formula	symmetry	case	functional	calculated widest DOS gap near the Fermi level EF [eV]	calculated E_LUMO − E_HOMO [eV]
Cd3SeTe2	#115	S_Te center (site 2 of 3), 1 in 8	WC	0.487	0.487